DFT results

Compound  Case  Functional  Remark  Log10 of the net rate per site in s⁻¹, ignoring competing reactions (150 °C)  Log10 of the net rate per site in s⁻¹, ignoring competing reactions (250 °C)  Log10 of the net rate per site in s⁻¹, ignoring competing reactions (350 °C)
pristine Ru(0001)  reaction Hf(NMe2)4 → Hf(NMe2)3* + NMe2* (Hf(NMe2)4 = tetrakis(dimethylamido)hafnium) at a full inhibitor layer of hexafluoroacetylacetone (enol) (bound by Hhfac → C5HO2F6* + ½ H2; 2.5 per nm²), 1.57 nm² cell, gas at 10 Pa  transition-state theory on optB88-vdW//r²SCAN+rVV10  not checked against measurements; an unconfirmed saddle; the inhibitors move aside, over an unknown barrier; the product can fall back, so it assumes a further step that takes 1 s; with estimated vibrations  -17.8  -17.7  -18.0